Cl-terminated Si(100)-(2×1) (one Cl per dimer atom), one impact of a neutral 5 eV Cl atom, incident along the normal, on a line that passes 1.91 Å from Si 1.2 Å below the top and 0.14 Å from Si 2.5 Å below the top, slab at 0 K, depths below the host's highest atom, negative above it by r²SCAN molecular dynamics (remark: one trajectory, not a mean) → E_kin of the projectile at 75.3 fs 5.19 eV, E_kin of the projectile at 87.1 fs 4.79 eV, E_kin of the projectile at 101.7 fs 1.62 eV, E_kin of the projectile at 104.7 fs 1.09 eV, E_kin of the projectile at 182.7 fs 0.39 eV, E_kin of the projectile at 224.7 fs 0.10 eV
α-quartz SiO2(0001) with 9.7 geminal silanols per nm², Cl-substituted at 9.7 OH sites per nm², one impact of a neutral 25 eV Ar atom, incident along the normal, aimed at a point 0.1 Å from the highest Si atom, on a line that passes 1.31 Å from Cl 1.5 Å above the top and 0.10 Å from Si at the top, slab at 0 K, depths below the host's highest atom, negative above it by r²SCAN molecular dynamics (remark: one trajectory, not a mean) → E_kin of the projectile at 1.2 fs 25.00 eV, E_kin of the projectile at 7.1 fs 24.89 eV, E_kin of the projectile at 13 fs 24.04 eV, E_kin of the projectile at 19 fs 20.26 eV, E_kin of the projectile at 24.1 fs 14.94 eV, E_kin of the projectile at 26.9 fs 12.78 eV